Simulation summary

At the TASK on r2SCAN geometries level, Tl-doped 4H-SiC (P6₃mc, 1.3×10²¹ cm⁻³, 2.78% of C sites substituted) (neutral dopants periodically arranged on hexagonal sites (4 Si neighbors, symmetry 3m), undoped lattice constants from r2SCAN, SOC omitted) (remark: not checked against measurements; another form is close in energy, and other methods may prefer it) shows a calculated mean energy of the 2nd-lowest spin-majority impurity band within the band gap above the VB edge of 1.61 eV, a calculated lower band edge of the next-to-lowest majority-spin impurity band in the gap, above E_V of 1.36 eV, a calculated E_top − E_VBM of the second-lowest majority-spin impurity band in the gap of 2.36 eV, an occupation of the second-lowest majority-spin in-gap impurity band of 97 %, a localisation on Tl of the next-to-lowest majority-spin impurity band in the gap of 32 % and a share of the second-lowest majority-spin intragap impurity band carried by the host atoms adjacent to the Tl dopant of 25 %.